Calculated properties

LC-ωPBE + transition-state theory with a kT/h prefactor gives a near-interface Si dangling-bond defect (two Ge neighbors, one Si neighbor) in HfO2/SiO2/strained Si0.75Ge0.25(001) (lattice-matched in plane to Si) (0.6 Å into the Si0.75Ge0.25 from interface 4, the lower (001) face of Si0.75Ge0.25 against SiO2, total charge 0, reaction: Si• + HCl → Si-Cl + H) (remark: one path at one site in one model; a route with other bond changes is lower; the released atom ends up bonded, not free; not checked against measurements) a base-10 logarithm of the zero-point-corrected forward rate in s⁻¹ at 125 °C of 2.0, a base-10 logarithm of the zero-point-corrected forward rate in s⁻¹ at 400 °C of 6.7, a zero-point-corrected log10 of the reverse reaction rate in s⁻¹ at 125 °C of -1.5 and a zero-point-corrected log10 of the reverse reaction rate in s⁻¹ at 400 °C of 4.6.
r²SCAN + transition-state theory with a kT/h prefactor gives a Si_3≡C• defect near the interface of SiO2 on the polar faces of 4H-SiC (0.8 Å into the 4H-SiC from interface 2, the C face, (000-1), of 4H-SiC against SiO2, total charge 0, reaction: C• + H2O → C-OH + H) (remark: one path at one site in one model; not checked against measurements) a base-10 logarithm of the zero-point-corrected forward rate in s⁻¹ at 125 °C of -13.7, a base-10 logarithm of the zero-point-corrected forward rate in s⁻¹ at 400 °C of -2.6, a zero-point-corrected log10 of the reverse reaction rate in s⁻¹ at 125 °C of 3.7 and a zero-point-corrected log10 of the reverse reaction rate in s⁻¹ at 400 °C of 7.7.
HISS + transition-state theory with a kT/h prefactor gives a Si dangling bond backed by two O and one Si near the SiO2/Si(001) interface (model 2) (0.9 Å into the amorphous SiO2 from interface 1, total charge 0, reaction: Si-H + HCl → Si-Cl + H2) (remark: one path at one site in one model; not checked against measurements) a base-10 logarithm of the zero-point-corrected forward rate in s⁻¹ at 125 °C of -7.7, a base-10 logarithm of the zero-point-corrected forward rate in s⁻¹ at 400 °C of 1.0, a zero-point-corrected log10 of the reverse reaction rate in s⁻¹ at 125 °C of -6.3 and a zero-point-corrected log10 of the reverse reaction rate in s⁻¹ at 400 °C of 1.8.
HISS + transition-state theory with a kT/h prefactor gives an O vacancy near the interface of amorphous HfO2 on amorphous InGaZnO4 (1.1 Å into the amorphous HfO2 from interface 1, total charge +2, reaction: H in the O vacancy + H on a nearby anion → the vacancy + H2) (remark: one path at one site in one model; the H2 is bound to the site; not checked against measurements) a base-10 logarithm of the zero-point-corrected forward rate in s⁻¹ at 125 °C of 4.4 and a base-10 logarithm of the zero-point-corrected forward rate in s⁻¹ at 400 °C of 8.1.
HISS + transition-state theory with a kT/h prefactor gives a Si DB backed by three N atoms near the interface of Si3N4 with the polar faces of GaN (5.1 Å into the amorphous Si3N4 from interface 2, the N face, (000-1), of GaN against Si3N4, total charge 0, reaction: Si• + H2 → Si-H + H) (remark: one path at one site in one model; not checked against measurements) a base-10 logarithm of the zero-point-corrected forward rate in s⁻¹ at 125 °C of 9.1 and a base-10 logarithm of the zero-point-corrected forward rate in s⁻¹ at 400 °C of 10.9.
HSE06 + transition-state theory with a kT/h prefactor gives oxygen vacancy near the a-SiO2/a-InGaZnO4 interface (model 2) (0.5 Å into the amorphous SiO2 from interface 2, total charge +2, reaction: H in the O vacancy + H on a nearby anion → the vacancy + H2) (remark: one path at one site in one model; the reactants have a lower arrangement; not checked against measurements) a base-10 logarithm of the zero-point-corrected forward rate in s⁻¹ at 125 °C of 10.9 and a base-10 logarithm of the zero-point-corrected forward rate in s⁻¹ at 400 °C of 11.9.
r²SCAN + transition-state theory with a kT/h prefactor gives an N dangling bond (backed by two Si) near the interface of nitrided SiO2 on Si0.75Ge0.25(110) strained to Si (0.3 Å into the amorphous SiO2 from interface 2, total charge 0, reaction: N• + H2 → N-H + H) (remark: one path at one site in one model; the released atom ends up bonded, not free; the reactants have a lower arrangement; not checked against measurements) a base-10 logarithm of the zero-point-corrected forward rate in s⁻¹ at 125 °C of 6.4 and a base-10 logarithm of the zero-point-corrected forward rate in s⁻¹ at 400 °C of 9.3.
r²SCAN + transition-state theory with a kT/h prefactor predicts that threefold-coordinated Ge atom bonded to two Ge and one O, close to the GeO2/Ge(001) interface (0.9 Å into the Ge from interface 1, total charge -1, reaction: Ge-H + H in a bond of the channel → bare Ge + H2) (remark: one path at one site in one model; the bonds that change differ from those named; not checked against measurements) has a base-10 logarithm of the zero-point-corrected forward rate in s⁻¹ at 125 °C of 4.9, a base-10 logarithm of the zero-point-corrected forward rate in s⁻¹ at 400 °C of 8.4, a zero-point-corrected log10 of the reverse reaction rate in s⁻¹ at 125 °C of 0.2 and a zero-point-corrected log10 of the reverse reaction rate in s⁻¹ at 400 °C of 5.6.
HSE06 + transition-state theory with a kT/h prefactor gives near-interface oxygen vacancy in a-Al2O3/a-InGaZnO4 (0.7 Å into the amorphous InGaZnO4 from interface 2, total charge +1, reaction: H in the O vacancy → the vacancy + H on a nearby anion) (remark: one path at one site in one model; may include a change elsewhere in the stack; not checked against measurements) a base-10 logarithm of the zero-point-corrected forward rate in s⁻¹ at 125 °C of -9.4, a base-10 logarithm of the zero-point-corrected forward rate in s⁻¹ at 400 °C of -0.1, a zero-point-corrected log10 of the reverse reaction rate in s⁻¹ at 125 °C of 3.1 and a zero-point-corrected log10 of the reverse reaction rate in s⁻¹ at 400 °C of 7.3.
RPBE + transition-state theory with a kT/h prefactor gives an O vacancy near the interface of Si4O5N2 on Si(001) (0.8 Å into the amorphous Si4O5N2 from interface 1, total charge 0, reaction: among the atoms of Si-Si + H2, a step that breaks H-H and forms Si-H and Si-H) (remark: one path at one site in one model; a more direct path may be much lower; not checked against measurements) a base-10 logarithm of the zero-point-corrected forward rate in s⁻¹ at 125 °C of 4.3, a base-10 logarithm of the zero-point-corrected forward rate in s⁻¹ at 400 °C of 8.0, a zero-point-corrected log10 of the reverse reaction rate in s⁻¹ at 125 °C of -18.3 and a zero-point-corrected log10 of the reverse reaction rate in s⁻¹ at 400 °C of -5.3.
r²SCAN+rVV10 + transition-state theory with a kT/h prefactor gives three-coordinated Si defect (2 × Si, 1 × O neighbors) near the interface of Si(001) with a SiO2/HfO2 stack, SiO2 next to the Si (0.5 Å into the Si from interface 4, the lower (001) face of Si against SiO2, total charge 0, reaction: Si• + H2O → Si-OH + H) (remark: one path at one site in one model; the released atom ends up bonded, not free; not checked against measurements) a base-10 logarithm of the zero-point-corrected forward rate in s⁻¹ at 125 °C of -2.3, a base-10 logarithm of the zero-point-corrected forward rate in s⁻¹ at 400 °C of 4.2, a zero-point-corrected log10 of the reverse reaction rate in s⁻¹ at 125 °C of -5.1 and a zero-point-corrected log10 of the reverse reaction rate in s⁻¹ at 400 °C of 2.5.
r²SCAN + transition-state theory with a kT/h prefactor predicts that a threefold-coordinated N with a dangling bond (bonded to three Ga) near SiO2/GaN interfaces on polar GaN faces (0.8 Å into the GaN from interface 2, the N face, (000-1), of GaN against SiO2, total charge 0, reaction: N• + H2 → N-H + H) (remark: one path at one site in one model; a higher saddle may be missing; not checked against measurements) has a base-10 logarithm of the zero-point-corrected forward rate in s⁻¹ at 125 °C of 4.3, a base-10 logarithm of the zero-point-corrected forward rate in s⁻¹ at 400 °C of 8.0, a zero-point-corrected log10 of the reverse reaction rate in s⁻¹ at 125 °C of 0.6 and a zero-point-corrected log10 of the reverse reaction rate in s⁻¹ at 400 °C of 5.8.
r²SCAN+rVV10 + transition-state theory with a kT/h prefactor gives normal Hf-O bond near the interface of a-HfO2 on a-In2O3 (2.0 Å into the amorphous HfO2 from interface 1, total charge 0, reaction: Hf-O + H2 → Hf-H + H-O) (remark: one path at one site in one model; an end point may not be fully relaxed; not checked against measurements) a base-10 logarithm of the zero-point-corrected forward rate in s⁻¹ at 125 °C of -5.1 and a base-10 logarithm of the zero-point-corrected forward rate in s⁻¹ at 400 °C of 2.5.
r²SCAN + transition-state theory with a kT/h prefactor gives the •Si≡Si3 defect near the HfO2/Si(001) interface (0.6 Å into the Si from interface 1, the upper (001) face of Si against HfO2, total charge 0, reaction: Si-H → H in one of that atom's back bonds) (remark: one path at one site in one model; the same calculation in HSE06 missed its lab check) a base-10 logarithm of the zero-point-corrected forward rate in s⁻¹ at 125 °C of -4.3 and a base-10 logarithm of the zero-point-corrected forward rate in s⁻¹ at 400 °C of 3.0.
r²SCAN+rVV10 + transition-state theory with a kT/h prefactor gives normal Si-O bond near the interface of a-HfO2 on a-SiO2 (1.3 Å into the amorphous SiO2 from interface 1, total charge 0, reaction: Si-O + H2O → Si-OH + H-O) (remark: one path at one site in one model; not checked against measurements) a base-10 logarithm of the zero-point-corrected forward rate in s⁻¹ at 125 °C of -31.0, a base-10 logarithm of the zero-point-corrected forward rate in s⁻¹ at 400 °C of -12.9, a zero-point-corrected log10 of the reverse reaction rate in s⁻¹ at 125 °C of 1.1 and a zero-point-corrected log10 of the reverse reaction rate in s⁻¹ at 400 °C of 6.2.
HSE06 + transition-state theory with a kT/h prefactor predicts that a regular O atom near the interface of amorphous HfO2 on amorphous InGaZn4O7 (0.1 Å into the amorphous InGaZn4O7 from interface 2, total charge +1, reaction: O-H → H on another O, sought towards the channel's middle) (remark: one path at one site in one model; not checked against measurements) has a base-10 logarithm of the zero-point-corrected forward rate in s⁻¹ at 125 °C of 8.1, a base-10 logarithm of the zero-point-corrected forward rate in s⁻¹ at 400 °C of 10.3, a zero-point-corrected log10 of the reverse reaction rate in s⁻¹ at 125 °C of 7.7 and a zero-point-corrected log10 of the reverse reaction rate in s⁻¹ at 400 °C of 10.0.